{"formula": "intermetallic Lu₄CoSn₈", "sg": "Pmm2", "xc": "r²SCAN", "longest distance from Sn to its first shell of neighbours [Å]": 3.721}